We ran r²SCAN on a Ge dangling bond (backed by two Si and one Ge) with N in place of the Ge near the interface of SiO2 on relaxed Si0.75Ge0.25(001) (0.9 Å into the Si0.75Ge0.25 from interface 1) (remark: one site in one model; shallow levels aren't counted) and found that its q (E_VBM ≤ E_F ≤ E_CBM, Si0.75Ge0.25) is 0.00 e.